First-principles data

crystal & space group & system & method & electron affinity [eV] \\
\hline
(100)-oriented sodium hydrosulfide surface & P2$_{1}$/m, #11 & slab thickness = 11.3 Å & r2SCAN+D4 & 1.51 \\